Computed values

| compound | space group | case | experiment | method | remark | result |
|---|---|---|---|---|---|---|
| anatase HfO2 | - | pressurized to 6 GPa | HfO2 (monoclinic, P21/c) at ambient pressure: thermal conductivity = 1.14 W/(m K); HfO2 (phase not stated) at ambient pressure: thermal conductivity = 1.1 W/(m K) (298 K), thermal conductivity = 1.14 W/(m K) (298 to 698 K) | r2SCAN | - | lowest optical phonon at the zone centre (negative if imaginary) 122.8 cm⁻¹; mean lattice thermal conductivity at 300 K 15.21 W/(m K); lattice thermal conductivity across the c axis at 300 K 19.24 W/(m K); lattice thermal conductivity along the c axis at 300 K 7.167 W/(m K); mean lattice thermal conductivity at 300 K with a single isotope of each element 15.27 W/(m K) |
| orthorhombic SnCu2S3 | Imm2 | - | - | LDA | - | calculated band gap 0.00 eV |
| tetragonal ordered Rb0.5K0.5CdCl2Br | I4/mmm | - | - | LDA | - | energy of formation -1.55 eV/atom |
| tetragonal La2Y2O | P4/mmm | - | - | PBEsol | - | energy of formation -1.14 eV/atom |
| triclinic ordered ZnSn0.75Ge0.25N2 | P1 | pressurized to 10 GPa | - | PBEsol | - | volume 12.1 Å³/atom |
| trigonal ZnCd5STe5 | P3m1 | - | - | PET-OMat-S (machine-learned potential) | - | elastic constant C44 12.42 GPa; Poisson's ratio (Hill average) 0.330; longitudinal speed of sound in a polycrystal 3.231 km/s; transverse speed of sound in a polycrystal 1.628 km/s; elastic Debye temperature 168.7 K |
| orthorhombic InZrSc2 | Pmmm | - | - | PET-OMat-S (machine-learned potential) | - | energy of formation -0.21 eV/atom |
| tetragonal AgKH3 | I4/mmm | - | - | PBEsol | - | lattice constant a 5.463 Å; lattice constant c 8.444 Å; density 3.953 g/cm³; mean distance to the nearest neighbour 1.945 Å |
| cubic In2NiRh | Fm-3m | - | - | HSE06 | doubtful: it includes the strain energy of another functional's geometry | energy of formation -0.39 eV/atom |
| tetragonal MnCrCaP2 | I-4m2 | -1.5% isotropic strain within the (100) plane | - | HSE06 | - | calculated band gap 0.00 eV |
| In4Sb3Bi | P-43m | +3% biaxial strain in the (001) plane | - | MACE-MPA-0 (machine-learned potential) | - | lowest optical phonon at the zone centre (negative if imaginary) 39.85 cm⁻¹ |
| LaInAlSn | Pmmm | - | - | SCAN+rVV10 | doubtful: it includes the strain energy of another functional's geometry | energy of formation -0.54 eV/atom |